Computed values

r²SCAN run on OsBaNa2H6 (space group F-43m, No. 216) finished: largest coupling of a longitudinal thickness vibration = 3.5 %, largest longitudinal piezoelectric strain coefficient = 12.1 pC/N, largest longitudinal piezoelectric stress coefficient = 0.54 C/m², largest transverse coefficient e31,f of a clamped film = 0.59 C/m², largest longitudinal piezoelectric voltage coefficient = 108.2 mV m/N, largest harvesting figure e31,f²/ε = 3.2 GPa
PBEsol, with HSE06's band energies run on MgK2H4 (space group I4/mmm, No. 139), carriers: holes finished: holes' density-of-states mass on HSE06's bands = 3.21 mₑ
r²SCAN+rVV10 run on Ag2BaP4 (space group Fddd, No. 70) finished: energy of formation = -0.46 eV/atom
r²SCAN run on nickel(II) chromate (space group Cmmm, No. 65) finished: density = 5.37 g/cm³, energy above competing phases = 160 meV/atom, cohesive energy = 4.74 eV/atom, states at Fermi level = 0.21 per eV per atom
a constant relaxation time in r²SCAN with spin-orbit coupling run on titanium triselenide (space group Cmcm, No. 63), temperature: 600 finished: Seebeck coefficient without doping at 600 K = -116 μV/K
r²SCAN run on Pd2Ti (space group I4/mmm, No. 139) finished: net moment = 0.00 μB/atom
a symmetry test for polarity (on r²SCAN+rVV10's structure) run on MnMg3Se4 (space group P-43m, No. 215) finished: ideal switching field = 0.0 MV/cm
HSE06 with spin-orbit coupling run on ZnKAs (space group P63/mmc, No. 194) finished: computed band gap = 1.06 eV